Computed values

rhombohedral magnesium cadmium mercury selenide (MgCdHg2Se4) (space group R3m) (R3m order with 10% unlike pairs) was studied in PBEsol, where its energy relative to the R3m ordering with 20% unlike pairs equals -0.767 meV atom⁻¹.